Crystal & Space group & Case & Theory & Result \\
\hline
hexagonal MgTi5(11-20) surface & P-6m2, no. 187 & 8.8 Å thick film & r²SCAN & density of states within about 0.2 eV of the Fermi level 1.045 states/eV per atom \\
orthorhombic Mo3Pd13 & Amm2, no. 38 & - & r2SCAN+rVV10 & density of states within about 0.4 eV of the Fermi level 0.836 states/eV per atom \\
tetragonal TiPtO4(110) surface & I41md, no. 109 & 13.8 Å thick film & HSE & electron affinity 6.1 eV \\
Pd8Au & I4/mmm & (100) surface, 16.5 Å film & HSE & density of states within about 0.2 eV of the Fermi level 1.179 states/eV per atom \\